Computed values

With r2SCAN+rVV10, we obtain for the band of the bend of OH bonded to Hf (the higher in wavenumber of 2 such; one mode per cell) at the reacting site before the step O-HfCl(OH)2* + H2O → O-Hf(OH)3* + HCl (earlier: HfCl4 binds at O-H and loses Cl as HCl, then H2O replaces the grafted group's Cl with OH, releasing HCl (twice)) on α-cristobalite SiO2(101) with 4.9 single silanols per nm² (1.6 nm² cell) (remark: such values missed their lab check in r2SCAN+rVV10; less sure, as it couples to atoms that were held) a harmonic wavenumber of 739 cm-1.